DFT results

Task: estimate the optB86b-vdW on r2SCAN geometries result for Hf dissolved in Ti2N in P4_2/mnm, tetragonal (Δμ_i ≤ 0 and vacancy E_f ≥ 0 as the only bounds on the rich limits, no limits from other compounds) (remark: the same calculation in r2SCAN missed its lab check).
Answer: equilibrium E_a for Ti-vacancy-assisted diffusion from the ground-state site, Ti-rich 6.08 eV and activation energy for Ti-vacancy-mediated diffusion at equilibrium under N-rich conditions, referenced to the most stable site 3.91 eV

Task: estimate the DFT (r2SCAN) result for Nb dissolved in TiB2 in P6/mmm, hexagonal (Δμ_i ≤ 0 and vacancy E_f ≥ 0 as the only bounds on the rich limits, no limits from other compounds) (remark: this method missed its lab check; may not be converged with the cell's size; this route is in doubt).
Answer: equilibrium E_a for Ti-vacancy-assisted diffusion from the ground-state site, Ti-rich 12.26 eV and activation energy for Ti-vacancy-mediated diffusion at equilibrium under B-rich conditions, referenced to the most stable site 8.90 eV